Calculated properties

Q: What does HSE06-D3(BJ) on r2SCAN+rVV10 geometries give for a bilayer of α-In2Se3-type In2Te3 (fourfold side down) in AbBcA AbBcA stacking (bottom-up stacking notation, uppercase anions) (remark: not checked against measurements; a layer's own planes slip at some shifts, so it may keep its form only by symmetry; sensitive to the layer spacing, which this method didn't relax)?
A: The relative stacking energy, referenced to AbBcA BcCaB is 211.97 meV per unit cell.